Calculated properties

compound; system; functional; remark; result
2H-MoTe2 (P63/mmc) substitutionally doped with oxygen to 5.4×10²⁰ cm⁻³ (2.08% of the tellurium sites); bulk layered host at its undoped r2SCAN+rVV10 lattice constants, regularly spaced neutral dopants, without spin-orbit effects; r2SCAN on r2SCAN+rVV10 geometries; not checked against measurements; "shift on doping of the lowest level into which the conduction band edge splits 0.016 eV; spectral weight of the lowest level into which the conduction band edge splits 60 %; shift on doping of the second-lowest level into which the conduction band edge splits 0.090 eV; spectral weight of the second-lowest level into which the conduction band edge splits 32 %"
Zn2SnO4 (P4122) with Ge on 6.25% of the Zn sites (1.5×10²¹ cm⁻³); periodic array of neutral dopants, site beside 4 O, at the undoped r2SCAN lattice, site symmetry 2, no spin-orbit coupling; TASK on r2SCAN geometries; "not checked against measurements; another form is close in energy, and other methods may prefer it; the conduction band edge is ill-defined"; "shift on doping of the lowest level into which the conduction band edge splits -1.268 eV; spectral weight of the lowest level into which the conduction band edge splits 44 %; shift on doping of the second-lowest level into which the conduction band edge splits 0.659 eV; spectral weight of the second-lowest level into which the conduction band edge splits 54 %"
Zn2SnO4 (P4122), with 6.25% of Zn replaced by Ta (1.5 × 10^21 cm^-3); neutral dopant in a periodic supercell, site coordinated by 6 O, undoped r2SCAN lattice parameters, site symmetry 1, without SOC; r2SCAN meta-GGA; "not checked against measurements; its carriers are neither clearly free nor bound; the conduction band edge is ill-defined"; "shift on doping of the lowest level into which the conduction band edge splits (majority spin) -0.772 eV; spectral weight of the lowest level into which the conduction band edge splits (majority spin) 50 %; shift on doping of the second-lowest level into which the conduction band edge splits (majority spin) 0.623 eV; spectral weight of the second-lowest level into which the conduction band edge splits (majority spin) 45 %"
4H-SiC (P63mc) doped with sulfur to 3.0×10²¹ cm⁻³ (6.25% of the carbon sites); ordered array of neutral impurities on hexagonal (h) sites, 4 nearest-neighbor Si, pure host's r2SCAN lattice, local symmetry 3m, spin-orbit coupling neglected; r2SCAN meta-GGA; "not checked against measurements; the structure may be peculiar to so small a cell; another form is close in energy, and other methods may prefer it; the conduction band edge is ill-defined"; "shift on doping of the lowest level into which the conduction band edge splits -2.473 eV; spectral weight of the lowest level into which the conduction band edge splits 13 %; shift on doping of the second-lowest level into which the conduction band edge splits -0.271 eV; spectral weight of the second-lowest level into which the conduction band edge splits 16 %; shift on doping of the third-lowest level into which the conduction band edge splits -0.131 eV; spectral weight of the third-lowest level into which the conduction band edge splits 41 %"
Si3Ge (P-4m2) doped with sulfur to 7.5×10²⁰ cm⁻³ (6.25% of the germanium sites); ordered-alloy model without spin-orbit coupling, periodic arrangement of neutral dopant atoms, undoped bulk r2SCAN cell dimensions; TASK on r2SCAN geometries; "not checked against measurements; its carriers are neither clearly free nor bound; the conduction band edge is ill-defined"; "shift on doping of the lowest level into which the conduction band edge splits -0.355 eV; spectral weight of the lowest level into which the conduction band edge splits 73 %; shift on doping of the second-lowest level into which the conduction band edge splits 0.264 eV; spectral weight of the second-lowest level into which the conduction band edge splits 18 %"
monoclinic β-Ga2O3 (C2/m) with 8.33% of the Ga atoms replaced by As (3.2×10²¹ cm⁻³); charge-neutral periodic doping, site bonded to 6 oxygen atoms, cell fixed to the undoped r2SCAN lattice, dopant site symmetry m, no spin-orbit interaction; HSE06 on r2SCAN geometries; "not checked against measurements; the conduction band edge is ill-defined"; "shift on doping of the lowest level into which the conduction band edge splits -2.729 eV; spectral weight of the lowest level into which the conduction band edge splits 30 %; shift on doping of the second-lowest level into which the conduction band edge splits 0.628 eV; spectral weight of the second-lowest level into which the conduction band edge splits 68 %"
InSb (F-43m) with C on 6.25% of the In sites (9.0×10²⁰ cm⁻³); periodic array of neutral dopants, at the undoped r2SCAN+rVV10 lattice, no spin-orbit coupling; LAK on r2SCAN geometries; "not checked against measurements; its carriers are neither clearly free nor bound; the conduction band edge is ill-defined"; "shift on doping of the lowest level into which the conduction band edge splits (majority spin) -0.882 eV; spectral weight of the lowest level into which the conduction band edge splits (majority spin) 55 %; shift on doping of the second-lowest level into which the conduction band edge splits (majority spin) 0.893 eV; spectral weight of the second-lowest level into which the conduction band edge splits (majority spin) 40 %"
HfS2:Nb (space group P-3m1) with Nb substituting 2.08% of Hf, [Nb_Hf] = 3.1×10²⁰ cm⁻³; bulk layered crystal, periodic array of neutral dopants, at the undoped r2SCAN+rVV10 lattice, site symmetry 2/m, no spin-orbit coupling; r2SCAN on r2SCAN+rVV10 geometries; "not checked against measurements; another form is close in energy, and other methods may prefer it"; "shift on doping of the lowest level into which the conduction band edge splits (majority spin) -0.286 eV; spectral weight of the lowest level into which the conduction band edge splits (majority spin) 8 %; shift on doping of the second-lowest level into which the conduction band edge splits (majority spin) -0.244 eV; spectral weight of the second-lowest level into which the conduction band edge splits (majority spin) 10 %; shift on doping of the third-lowest level into which the conduction band edge splits (majority spin) 0.035 eV; spectral weight of the third-lowest level into which the conduction band edge splits (majority spin) 69 %"
Zn2SnO4 (P4122) with 3.12% of the Zn atoms replaced by Sb (7.7×10²⁰ cm⁻³); neutral dopant in a periodic supercell, site coordinated by 4 O, undoped r2SCAN lattice parameters, site symmetry 2, without SOC; r2SCAN meta-GGA; not checked against measurements; "shift on doping of the lowest level into which the conduction band edge splits -1.330 eV; spectral weight of the lowest level into which the conduction band edge splits 26 %; shift on doping of the second-lowest level into which the conduction band edge splits 0.303 eV; spectral weight of the second-lowest level into which the conduction band edge splits 72 %"
Zn2SnO4 (P4122), with 12.5% of Zn replaced by Hf (3.1 × 10^21 cm^-3); neutral dopant in a periodic supercell, site coordinated by 6 O, undoped r2SCAN lattice parameters, site symmetry 1, without SOC; TASK on r2SCAN geometries; "not checked against measurements; another form is close in energy, and other methods may prefer it; the conduction band edge is ill-defined"; "shift on doping of the lowest level into which the conduction band edge splits -1.124 eV; spectral weight of the lowest level into which the conduction band edge splits 57 %; shift on doping of the second-lowest level into which the conduction band edge splits 0.965 eV; spectral weight of the second-lowest level into which the conduction band edge splits 36 %"
Pmc21 MgZnO2 doped with 1.3×10^21 cm^-3 Ge on Zn sites (6.25% substitution); ordered alloy host, neutral dopants in a periodic supercell, lattice fixed at undoped r2SCAN values, C_s site, without spin-orbit coupling; HSE06 on r2SCAN geometries; "not checked against measurements; another form is close in energy, and other methods may prefer it; the conduction band edge is ill-defined"; "shift on doping of the lowest level into which the conduction band edge splits -2.044 eV; spectral weight of the lowest level into which the conduction band edge splits 24 %; shift on doping of the second-lowest level into which the conduction band edge splits 0.428 eV; spectral weight of the second-lowest level into which the conduction band edge splits 73 %"
C-doped AlN (P63mc, 1.39% of Al sites substituted, 6.7×10²⁰ cm⁻³); periodic array of neutral dopants, undoped r2SCAN lattice, site symmetry m, no SOC; r2SCAN meta-GGA; "not checked against measurements; another form is close in energy, and other methods may prefer it; the conduction band edge is ill-defined"; "shift on doping of the lowest level into which the conduction band edge splits (minority spin) -0.143 eV; spectral weight of the lowest level into which the conduction band edge splits (minority spin) 36 %; shift on doping of the second-lowest level into which the conduction band edge splits (minority spin) -0.014 eV; spectral weight of the second-lowest level into which the conduction band edge splits (minority spin) 56 %"
Si3Ge (P-4m2) doped with selenium to 7.5×10²⁰ cm⁻³ (6.25% of the germanium sites); ordered-alloy model without spin-orbit coupling, periodic arrangement of neutral dopant atoms, undoped bulk r2SCAN cell dimensions; r2SCAN meta-GGA; "not checked against measurements; its carriers are neither clearly free nor bound; the conduction band edge is ill-defined"; "shift on doping of the lowest level into which the conduction band edge splits -0.340 eV; spectral weight of the lowest level into which the conduction band edge splits 72 %; shift on doping of the second-lowest level into which the conduction band edge splits 0.232 eV; spectral weight of the second-lowest level into which the conduction band edge splits 19 %"
P4̅m2 InAlP2 with C at 3.4×10²⁰ cm⁻³ on 1.56% of P sites; ordered-alloy model without spin-orbit coupling, periodic arrangement of neutral dopant atoms, undoped bulk r2SCAN cell dimensions; TASK on r2SCAN geometries; not checked against measurements; "shift on doping of the lowest level into which the conduction band edge splits 0.016 eV; spectral weight of the lowest level into which the conduction band edge splits 91 %; shift on doping of the second-lowest level into which the conduction band edge splits 0.092 eV; spectral weight of the second-lowest level into which the conduction band edge splits 7 %"
4H-SiC (P63mc) doped with sulfur to 1.3×10²¹ cm⁻³ (2.78% of the silicon sites); neutral periodic dopants at a hexagonal site (4 C neighbours), undoped r2SCAN lattice, m site symmetry, no spin-orbit; HSE06 on r2SCAN geometries; "not checked against measurements; another form is close in energy, and other methods may prefer it"; "shift on doping of the lowest level into which the conduction band edge splits -1.719 eV; spectral weight of the lowest level into which the conduction band edge splits 9 %; shift on doping of the second-lowest level into which the conduction band edge splits -0.004 eV; spectral weight of the second-lowest level into which the conduction band edge splits 51 %; shift on doping of the third-lowest level into which the conduction band edge splits 0.050 eV; spectral weight of the third-lowest level into which the conduction band edge splits 21 %"
cubic diamond (Fd-3m) with 1.56% substitution of C by Sn (dopant density 2.8×10²¹ cm⁻³); periodic dopants in charge state q = 0, undoped lattice parameters from r2SCAN, w/o SOC; LAK on r2SCAN geometries; not checked against measurements; "shift on doping of the lowest level into which the conduction band edge splits -0.100 eV; spectral weight of the lowest level into which the conduction band edge splits 48 %; shift on doping of the second-lowest level into which the conduction band edge splits 0.041 eV; spectral weight of the second-lowest level into which the conduction band edge splits 42 %"
cubic ZnS (F-43m) with I on 6.25% of the S sites (1.6×10²¹ cm⁻³); periodic array of neutral dopants, at the undoped r2SCAN lattice, no spin-orbit coupling; TASK on r2SCAN geometries; "not checked against measurements; the conduction band edge is ill-defined"; "shift on doping of the lowest level into which the conduction band edge splits -0.452 eV; spectral weight of the lowest level into which the conduction band edge splits 46 %; shift on doping of the second-lowest level into which the conduction band edge splits 0.414 eV; spectral weight of the second-lowest level into which the conduction band edge splits 52 %"
cubic diamond (Fd-3m) with 1.56% substitution of C by In (dopant density 2.8×10²¹ cm⁻³); periodic dopants in charge state q = 0, undoped lattice parameters from r2SCAN, w/o SOC; r2SCAN meta-GGA; not checked against measurements; "shift on doping of the lowest level into which the conduction band edge splits (minority spin) 0.022 eV; spectral weight of the lowest level into which the conduction band edge splits (minority spin) 48 %; shift on doping of the second-lowest level into which the conduction band edge splits (minority spin) 0.106 eV; spectral weight of the second-lowest level into which the conduction band edge splits (minority spin) 40 %"
Pmc21 MgZnO2 doped with 1.3×10^21 cm^-3 Zr on Zn sites (6.25% substitution); ordered-alloy model without spin-orbit coupling, periodic arrangement of neutral dopant atoms, undoped bulk r2SCAN cell dimensions; r2SCAN meta-GGA; "not checked against measurements; the conduction band edge is ill-defined"; "shift on doping of the lowest level into which the conduction band edge splits -0.386 eV; spectral weight of the lowest level into which the conduction band edge splits 68 %; shift on doping of the second-lowest level into which the conduction band edge splits 1.015 eV; spectral weight of the second-lowest level into which the conduction band edge splits 25 %"
2H-MoTe2 (P63/mmc) with Ti on 4.17% of the Mo sites (5.4×10²⁰ cm⁻³); bulk layered crystal, periodic array of neutral dopants, at the undoped r2SCAN+rVV10 lattice, site symmetry mm2, no spin-orbit coupling; LAK on r2SCAN+rVV10 geometries; "not checked against measurements; another form is close in energy, and other methods may prefer it"; "shift on doping of the lowest level into which the conduction band edge splits (majority spin) -0.227 eV; spectral weight of the lowest level into which the conduction band edge splits (majority spin) 14 %; shift on doping of the second-lowest level into which the conduction band edge splits (majority spin) 0.003 eV; spectral weight of the second-lowest level into which the conduction band edge splits (majority spin) 38 %; shift on doping of the third-lowest level into which the conduction band edge splits (majority spin) 0.055 eV; spectral weight of the third-lowest level into which the conduction band edge splits (majority spin) 39 %"
SiGe (F-43m) at 6.25% V occupancy of the Ge site (1.5×10²¹ V atoms per cm³); ordered-alloy model without spin-orbit coupling, periodic arrangement of neutral dopant atoms, undoped bulk r2SCAN cell dimensions; HSE06 on r2SCAN geometries; "not checked against measurements; its carriers are neither clearly free nor bound"; "shift on doping of the lowest level into which the conduction band edge splits (majority spin) 0.068 eV; spectral weight of the lowest level into which the conduction band edge splits (majority spin) 53 %; shift on doping of the second-lowest level into which the conduction band edge splits (majority spin) 0.496 eV; spectral weight of the second-lowest level into which the conduction band edge splits (majority spin) 35 %"
InSb (F-43m) with N on 6.25% of the Sb sites (9.0×10²⁰ cm⁻³); periodic array of neutral dopants, at the undoped r2SCAN+rVV10 lattice, no spin-orbit coupling; r2SCAN meta-GGA; "not checked against measurements; the doped cell's gap is inverted; the doped cell is a semimetal"; "shift on doping of the lowest level into which the conduction band edge splits -0.793 eV; spectral weight of the lowest level into which the conduction band edge splits 67 %; shift on doping of the second-lowest level into which the conduction band edge splits 1.367 eV; spectral weight of the second-lowest level into which the conduction band edge splits 27 %"
4H-SiC (P63mc) doped with manganese to 3.0×10²¹ cm⁻³ (6.25% of the silicon sites); neutral dopant in a periodic supercell, quasi-cubic site with 4 C neighbors, undoped r2SCAN lattice parameters, 3m site symmetry, without SOC; LAK on r2SCAN geometries; "not checked against measurements; another form is close in energy, and other methods may prefer it; the conduction band edge is ill-defined"; "shift on doping of the lowest level into which the conduction band edge splits (minority spin) -0.240 eV; spectral weight of the lowest level into which the conduction band edge splits (minority spin) 33 %; shift on doping of the second-lowest level into which the conduction band edge splits (minority spin) -0.150 eV; spectral weight of the second-lowest level into which the conduction band edge splits (minority spin) 25 %; shift on doping of the third-lowest level into which the conduction band edge splits (minority spin) 0.181 eV; spectral weight of the third-lowest level into which the conduction band edge splits (minority spin) 21 %"
cubic SrTiO3 (Pm-3m) doped with Cl on 4.17% of the O sites (2.1×10²¹ cm⁻³); periodic dopants in charge state q = 0, undoped lattice parameters from r2SCAN, w/o SOC; r2SCAN meta-GGA; "not checked against measurements; forms that distort the whole host were lower"; "shift on doping of the lowest level into which the conduction band edge splits 0.010 eV; spectral weight of the lowest level into which the conduction band edge splits 56 %; shift on doping of the second-lowest level into which the conduction band edge splits 0.147 eV; spectral weight of the second-lowest level into which the conduction band edge splits 33 %; shift on doping of the third-lowest level into which the conduction band edge splits 0.230 eV; spectral weight of the third-lowest level into which the conduction band edge splits 8 %"
F-43m phase of AlAs with C-for-As substitution at 6.25% of the As positions (doping level 1.4×10²¹ cm⁻³); periodic dopants in charge state q = 0, undoped lattice parameters from r2SCAN, w/o SOC; HSE06 on r2SCAN geometries; not checked against measurements; "shift on doping of the lowest level into which the conduction band edge splits -0.013 eV; spectral weight of the lowest level into which the conduction band edge splits 66 %; shift on doping of the second-lowest level into which the conduction band edge splits 0.126 eV; spectral weight of the second-lowest level into which the conduction band edge splits 24 %; shift on doping of the third-lowest level into which the conduction band edge splits 0.659 eV; spectral weight of the third-lowest level into which the conduction band edge splits 9 %"
InSb (F-43m) with C on 6.25% of the Sb sites (9.0×10²⁰ cm⁻³); periodic array of neutral dopants, at the undoped r2SCAN+rVV10 lattice, no spin-orbit coupling; TASK on r2SCAN geometries; not checked against measurements; "shift on doping of the lowest level into which the conduction band edge splits -0.360 eV; spectral weight of the lowest level into which the conduction band edge splits 87 %; shift on doping of the second-lowest level into which the conduction band edge splits 1.931 eV; spectral weight of the second-lowest level into which the conduction band edge splits 10 %"
Sn-doped AlN (P63mc, 1.39% of Al sites substituted, 6.7×10²⁰ cm⁻³); periodic dopants in charge state q = 0, undoped lattice parameters from r2SCAN, w/o SOC; TASK on r2SCAN geometries; "not checked against measurements; the conduction band edge is ill-defined"; "shift on doping of the lowest level into which the conduction band edge splits (minority spin) -1.024 eV; spectral weight of the lowest level into which the conduction band edge splits (minority spin) 24 %; shift on doping of the second-lowest level into which the conduction band edge splits (minority spin) 0.155 eV; spectral weight of the second-lowest level into which the conduction band edge splits (minority spin) 71 %"
AlN (P63mc) with Bi on 2.78% of the N sites (1.3×10²¹ cm⁻³); periodic array of neutral dopants, at the undoped r2SCAN lattice, no spin-orbit coupling; r2SCAN meta-GGA; not checked against measurements; "shift on doping of the lowest level into which the conduction band edge splits -0.112 eV; spectral weight of the lowest level into which the conduction band edge splits 84 %; shift on doping of the second-lowest level into which the conduction band edge splits 1.325 eV; spectral weight of the second-lowest level into which the conduction band edge splits 7 %"
2H-MoSe2 (P63/mmc) substitutionally doped with ruthenium to 6.7×10²⁰ cm⁻³ (4.17% of the molybdenum sites); bulk layered material, dopants in the neutral charge state, periodically repeated, pristine-host r2SCAN+rVV10 cell, C2v (mm2) point symmetry at the dopant site, without SOC; TASK on r2SCAN+rVV10 geometries; "not checked against measurements; another form is close in energy, and other methods may prefer it"; "shift on doping of the lowest level into which the conduction band edge splits -0.300 eV; spectral weight of the lowest level into which the conduction band edge splits 11 %; shift on doping of the second-lowest level into which the conduction band edge splits -0.154 eV; spectral weight of the second-lowest level into which the conduction band edge splits 11 %; shift on doping of the third-lowest level into which the conduction band edge splits -0.006 eV; spectral weight of the third-lowest level into which the conduction band edge splits 51 %"